| compound | symmetry | method | result |
|---|---|---|---|
| Y3Sc2Al2N7 | R-3m | PBE0 | calculated bandgap energy 1.8 eV |
| CsCo2P2 | I4/mmm | PET-OMat-S (machine-learned potential) | cell volume per atom 20 Å^3/atom |